{"formula": "orthorhombic CaCu₃Ge", "sg": "Cmcm", "xc": "DFT (r2SCAN)", "abs(CQ) for Ge [MHz]": 23.5, "highest NQR transition frequency for Ge [MHz]": 3.90}